Calculated properties

Calculations on vacancy-compensated Y-doped ZrO2 in the antipolar Pbca structure, 12.5% Y on cation sites, 3.12% V_O on O sites (coherent with the (001) plane of the polar phase at 0% biaxial strain, in its own most stable orientation, one SQS supercell (Zr28Y4O62)) with HSE06 on r2SCAN+rVV10 geometries (remark: not checked against measurements) yield a calculated energy band gap (counting any defect levels) of 5.25 eV. With LDA, we obtain for (Mg,W)-codoped HfO2 in the non-polar Pbcn phase, with Mg on 3.12% and W on 3.12% of cation sites (fully relaxed, single Hf30MgWO64 SQS) (remark: not checked against measurements) a calculated energy band gap (counting any defect levels) of 2.99 eV. With HSE06 on r2SCAN+rVV10 geometries, we obtain for wurtzite-type AlN with indium substituted on 4.17% and lanthanum on 4.17% of the cation sites (unstressed, one Al44In2La2N48 SQS, +P to −P along the lowest unconstrained path located, 48 f.u. switched) a calculated energy band gap (at the transition state) of 4.25 eV. Calculations on wurtzite Al0.75Sc0.25N with C on 2.08% of the anion sites and O on 2.08% of the anion sites (stress-free, one quasi-random Al36Sc12CN46O cell, lowest unconstrained path found for polarization reversal in 48 formula units) with HSE06 on r2SCAN+rVV10 geometries yield a calculated energy band gap (at the transition state) of 3.79 eV. With HSE06 on r2SCAN+rVV10 geometries, we obtain for Mg-doped monoclinic HfO2 (P21/c) with Mg on 6.25% of cation sites and charge-compensating vacancies on 3.12% of O sites (coherent with the (111) plane of the polar phase at -2% biaxial strain, in its own most stable orientation, one SQS supercell (Hf30Mg2O62)) (remark: not checked against measurements; the monoclinic phase is strongly distorted) a calculated energy band gap (counting any defect levels) of 5.63 eV. With LDA, we obtain for monoclinic Hf0.75Zr0.25O2 (P21/c) alloyed with Ti at 3.12% of the metal sites (fully relaxed, single Hf23Zr8TiO64 SQS) (remark: not checked against measurements) a calculated energy band gap (counting any defect levels) of 3.03 eV. Calculations on the bilayer with HfSe2 below and SnSSe above, AbC AcB stacking, SnSSe layered Se-Sn-S from the bottom (site letters run upward, cations lowercase and anions uppercase, layers constrained to equal in-plane lattice constants) with r2SCAN+rVV10 (remark: not checked against measurements) yield a calculated energy band gap of 0.76 eV. Calculations on Hf0.5Zr0.5O2 (tetragonal, P42/nmc) with 6.25% of the anions replaced by Se (fully relaxed, single Hf16Zr16O60Se4 SQS) with HSE06 on r2SCAN+rVV10 geometries (remark: not checked against measurements; the tetragonal cell is distorted, and is tetragonal only on average) yield a calculated energy band gap (counting any defect levels) of 2.86 eV. Calculations on the bilayer with SnS2 below and HfSSe above, AbC BaC stacking, HfSSe layered Se-Hf-S from the bottom (site letters run upward, cations lowercase and anions uppercase, layers constrained to equal in-plane lattice constants) with rev-vdW-DF2 (remark: not checked against measurements) yield a calculated energy band gap of 0.46 eV. Calculations on tetragonal (P42/nmc) Hf0.5Zr0.5O2 with La on 3.12% of the cation sites and P on 3.12% of the cation sites (stress-free, one quasi-random Hf15Zr15LaPO64 cell) with HSE06 on r2SCAN+rVV10 geometries (remark: not checked against measurements) yield a calculated energy band gap (counting any defect levels) of 5.85 eV. Calculations on (Zn, Nb) co-doped BaZrO3 perovskite (1 Zn and 2 Nb on Zr sites per 8 f.u.) (lowest-energy configuration found, relaxed to zero stress, space group P4/m) with HSE06 on r2SCAN+rVV10 geometries (remark: not checked against measurements; its symmetry isn't settled) yield a calculated energy band gap of 3.69 eV. With HSE06 on r2SCAN+rVV10 geometries, we obtain for wurtzite-type Al0.67Sc0.33N with magnesium substituted on 2.08% and silicon on 2.08% of the cation sites (unstressed, one Al30Sc16SiMgN48 SQS, +P to −P along the lowest unconstrained path located, 48 f.u. switched) a calculated energy band gap (at the transition state) of 3.85 eV. Calculations on wurtzite-type AlN with strontium substituted on 12.5% and titanium on 12.5% of the cation sites (unstressed, one Al36Sr6Ti6N48 SQS, +P to −P along the lowest unconstrained path located, 48 f.u. switched) with HSE06 on r2SCAN+rVV10 geometries yield a calculated energy band gap (at the transition state) of 2.75 eV. With HSE06 on r2SCAN+rVV10 geometries, we obtain for polar orthorhombic (Pca21) Hf0.5Zr0.5O2 with Sr on 3.12% of the cation sites, compensating vacancies on 1.56% of the O sites and uncompensated vacancies on 1.56% of the O sites (stress-free, one quasi-random Zr16Hf15SrO62 cell, uniform polarization reversal with oxygen crossing the cation planes, through Pbcm) a calculated energy band gap (at the transition state) of 2.04 eV. Calculations on GaN in the flat-layer P6_3/mmc-type hexagonal structure (planarity imposed), with Zn on 16.7% and Ti on 16.7% of cation sites (pinned to the wurtzite polymorph's (0001) surface mesh, biaxial in-plane strain of -2%, cation disorder from a single Ga32Zn8Ti8N48 SQS) with HSE06 on r2SCAN+rVV10 geometries (remark: this method missed its lab check) yield a calculated energy band gap (counting any defect levels) of 2.40 eV. Calculations on polar o-Hf0.75Zr0.25O2 with 12.5% of the cations replaced by Gd and 3.12% of the O sites left vacant as compensation (fully relaxed, single Hf21Zr7Gd4O62 SQS) with r2SCAN (remark: not checked against measurements; 4f levels left out) yield a calculated energy band gap (counting any defect levels) of 4.29 eV. Calculations on (Sc,W)-codoped Hf0.5Zr0.5O2 in the non-polar Pbcn phase, with Sc on 6.25% and W on 3.12% of cation sites (fully relaxed, single Zr15Hf14Sc2WO64 SQS) with HSE06 on r2SCAN+rVV10 geometries (remark: not checked against measurements) yield a calculated energy band gap (counting any defect levels) of 4.51 eV. With HSE06 on r2SCAN+rVV10 geometries, we obtain for wurtzite-type Al0.67Sc0.33N with magnesium substituted on 4.17% and silicon on 4.17% of the cation sites (fully relaxed, single Al28Sc16Si2Mg2N48 SQS) (remark: this method missed its lab check) a calculated energy band gap (counting any defect levels) of 4.36 eV. Calculations on polar o-Hf0.75Zr0.25O2 with 6.25% of the cations replaced by Ga and 1.56% of the O sites left vacant as compensation (σ = 0, Hf23Zr7Ga2O63 SQS (one configuration), homogeneous P reversal through Pbcm, O anions traversing the metal planes) with HSE06 on r2SCAN+rVV10 geometries yield a calculated energy band gap (at the transition state) of 4.90 eV. Calculations on wurtzite-type AlN with calcium substituted on 16.7% and hafnium on 16.7% of the cation sites ((0001) thin film, in-plane biaxial strain +1%, one Al32Ca8Hf8N48 quasirandom supercell, homogeneous ferroelectric switching along the path through the planar h-BN-like configuration) with HSE06 on r2SCAN+rVV10 geometries yield a calculated energy band gap (at the transition state) of 1.87 eV. With HSE06 on r2SCAN+rVV10 geometries, we obtain for La-doped monoclinic HfO2 (P21/c) with La on 6.25% of cation sites and charge-compensating vacancies on 1.56% of O sites (coherent with the (001) plane of the polar phase at +3% biaxial strain, in its own most stable orientation, one SQS supercell (Hf30La2O63)) (remark: not checked against measurements) a calculated energy band gap (counting any defect levels) of 5.13 eV. Calculations on the anatase polymorph of TiO2 with 1 Lu and 1 Ta incorporated substitutionally at Ti sites for every 16 formula units (most stable configuration found, stress-free, Pm symmetry) with DD-PBE0 on r2SCAN+rVV10 geometries (remark: not checked against measurements; 4f levels left out) yield a calculated energy band gap of 3.58 eV. With PBEsol, we obtain for polar orthorhombic (Pca21) ZrO2 with Ba on 6.25% of the cation sites and Ta on 12.5% of the cation sites (stress-free, one quasi-random Zr26Ta4Ba2O64 cell) (remark: not checked against measurements) a calculated energy band gap (counting any defect levels) of 3.09 eV. With HSE06 on r2SCAN+rVV10 geometries, we obtain for o-ZrO2 (Pca2₁, polar) ((011) thin film, -1% biaxial misfit strain, collective polarization reversal with the roles of the polar and spacer layers interchanged) a calculated energy band gap (at the transition state) of 5.84 eV.